Computed values

crystal, system, theory, remark, vacuum-level difference ΔE_vac between the two sides (absolute value) [eV]
freestanding (112)-oriented tetragonal Hf0.5Zr0.5O2 (P42/nmc) thin film with a thickness of 8 cation layers, "orientation referred to a 3.6 Å × 3.6 Å × 5.2 Å cell, cation planes alternately Hf and Zr, 1 surface O replaced 1:1 with NH per 37 Å² on each face", r2SCAN on r2SCAN+rVV10 geometries, not checked against measurements; it may have no barrier to the lower form; sensitive to the arrangement of H; only metastable, 0.00